According to r2SCAN+rVV10, the band of the Si-O stretch of OH bonded to Si (mixed with the motion of the slab's own bonds; 3 modes per cell) at the reacting site after the step Hf-O-H* + ZnEt2 → Hf-O-ZnEt* + C2H6 (earlier: HfCl4 binds at O-H and loses Cl as HCl, then H2O replaces the grafted group's Cl with OH, releasing HCl (three times)) on α-cristobalite SiO2(101) surface with 4.9 single silanol groups per nm² (1.6 nm² per periodic cell) (remark: the product may have lower forms) has an average interatomic distance in the bonds that stretch of 1.617 Å, a bond-parallel Cartesian force constant k∥ between the two bonded atoms of 27.8 eV/Å² and a contribution of the assigned motion to the band of 69 %.
At the r2SCAN+rVV10 level, the band of the C-C stretch of CH3 bonded to C (mixed with the rock of CH3 bonded to C; skeletal bend at S bonded to C and two Hf; the higher in wavenumber of 2 such; one mode per cell) at the reacting site after the step OH* + EtSH → SEt* + H2O on hydroxylated (-111)-oriented monoclinic HfO2 surface with 2.3 × 10¹⁴ terminal and 2.3 × 10¹⁴ bridging OH per cm² (1.3 nm² per periodic cell) (remark: the product may have lower forms) shows an average interatomic distance in the bonds that stretch of 1.519 Å, a bond-parallel Cartesian force constant k∥ between the two bonded atoms of 18.8 eV/Å² and a contribution of the assigned motion to the band of 49 %.